compound, space group, system, theory, remark, result, experiment
monoclinic Cs3TlV2Cl9, C2/m, -, r2SCAN+U+rVV10 shifted to the HSE06 gap, -, onset of direct absorption at 1 per μm 0.76 eV, -
Sc(0001)/α-cristobalite-structured SiO2(111) stack, -, -, r2SCAN+rVV10, this method failed its lab check, work of separation 1.75 J/m²; work of adhesion (at most twice the metal's surface energy) 1.75 J/m²; contact angle 82 degrees, -
orthorhombic MnIr5, Amm2, -, r2SCAN + spin-orbit coupling, -, "orbital moments (spins along [0 1 0.54], Mn) 0.079 μB", -
Rb2W3O9(TeO3), P31c, -, r²SCAN, -, switching barrier upper bound 90.4 meV/atom; polar well depth upper bound 90.4 meV/atom; ideal switching field upper bound 25.2 MV/cm, -
Al(111)/AlPO4(10−12) stack, -, -, r2SCAN+rVV10, this method failed its lab check, work of separation 0.63 J/m²; work of adhesion (at most twice the metal's surface energy) 0.63 J/m²; contact angle 113 degrees, -
Ti2AuSn, I4/mmm, -, r²SCAN, -, field gradient Vzz (Au) -26.5 ×10²¹ V/m²; field gradient's asymmetry (Au) 0.00, -
trigonal LiBaIrF6, P312, 193Ir Mössbauer spectrum, r²SCAN, -, quadrupole splitting (Ir) -0.05 mm/s; field gradient Vzz (Ir) -0.32 ×10²¹ V/m²; field gradient's asymmetry (Ir) 0.00, -
monoclinic Ba2Pt2In, C2/c, -, r²SCAN, -, field gradient Vzz (Pt) 28.8 ×10²¹ V/m²; field gradient's asymmetry (Pt) 0.50, -
tetragonal Fe5Al4Si, P4/mmm, -, r²SCAN, -, resistivity times mean free path along worst axis 39.3 ×10⁻¹⁶ Ω m²; spin polarisation of current 1 %, -
hexagonal CrH, P6_3/mmc, -, r²SCAN, -, isotropic Poisson's ratio 0.0945, -
amorphous In6Te76Se18, -, -, r2SCAN with HSE06's shift, -, calculated Tauc gap 0.625 eV, -
ZrSi2(010) contact to Bi4Si3O12(100), -, -, r2SCAN+rVV10 with HSE06 band edges, this method failed a lab check: a barrier's change between two metals on one substrate, electron barrier 2.06 eV, -
orthorhombic NiPt6Al, Fmmm, -, r2SCAN + spin-orbit coupling, -, magnetic anisotropy constant 5.21 MJ/m³; magnetic anisotropy energy 3.8 meV per magnetic atom; magnetic anisotropy field 65 T; magnetic hardness parameter 12.71; bound on the energy product 8 kJ/m³, -
InSb-I, -, -, MS2, -, formation energy -0.09 eV/atom, "formation enthalpy -7.44 kcal/mol, or -0.161 eV/atom (298 K)"
P63mc ZnO(10-10) on I-42d SiO2(110), -, -, r2SCAN+rVV10, -, work of separation 0.90 J/m²; interface dipole -0.28 eV, -
Mo3Lu on amorphous SiO2, -, -, r²SCAN, a learned potential made the glass; the effective work function missed its lab check, unrelaxed work of separation 2.114 J/m², -
tetragonal LaCeCu2O2S2, P4mm, -, r²SCAN, -, nearest neighbours (Ce–O) 2.33 Å; nearest neighbours (La–O) 2.36 Å; nearest neighbours (Cu–S) 2.39 Å, -
tetragonal BaIrGe, P4/nmm, -, r2SCAN+rVV10, -, net magnetic moment 0.00 μB/atom, -
rhombohedral LiRhF6, R-3, -, r2SCAN + spin-orbit coupling, -, magnetic anisotropy constant 1.50 MJ/m³; magnetic anisotropy energy 0.90 meV per magnetic atom, -
trigonal CdTcCl6, P-31m, -, r2SCAN + spin-orbit coupling, -, "orbital moments (spins along [0 0.01 1], Tc) -0.017 μB; orbital moments (spins along [0 1 −0.01], Tc) -0.020 μB", -
orthorhombic HgCd2Se2S, Cmc2_1, -, r2SCAN+rVV10, -, "rms displacement at 298 K (Hg, a) 0.189 Å; rms displacement at 298 K (Hg, b) 0.184 Å; rms displacement at 298 K (Hg, c) 0.184 Å; rms displacement at 298 K (Cd, a) 0.150 Å; rms displacement at 298 K (Cd, b) 0.153 Å; rms displacement at 298 K (Cd, c) 0.158 Å", -
tetragonal Mn2Fe3Zn, P4/mmm, -, r2SCAN + spin-orbit coupling, -, "orbital moments (spins along c, Mn) 0.003 μB; orbital moments (spins along c, Zn) -0.002 μB; orbital moments (spins along a, Mn) 0.008 μB; orbital moments (spins along a, Zn) -0.003 μB", -
monoclinic Pb3GeO5, P2_1, "aluminum dopant on a germanium site, in the growth regime where the defect forms most readily", r2SCAN with HSE06 band edges, further charges may be stable, formation energy with Fermi level at valence band top (charge 0) 1.41 eV; formation energy with Fermi level at valence band top (charge -1) 2.05 eV, -
trigonal RbPtIrO6, P312, 193Ir Mössbauer spectrum, r²SCAN, -, quadrupole splitting (Ir) -6.69 mm/s; field gradient Vzz (Ir) -43.4 ×10²¹ V/m²; field gradient's asymmetry (Ir) 0.00, -